First-principles data

When cubic columbium (Im-3m, no. 229) is calculated with PBEsol, the density of states within about 0.4 eV of the Fermi level is 1.341 states/eV per atom.

When a nitrogen substitutional on oxygen (next to 3 Cd and 3 Mg) in trigonal Mg2CdO3 (P-3m1, no. 164) (substituted fraction x = 1/12) is calculated with r2SCAN, the substitution energy is 5.4 eV.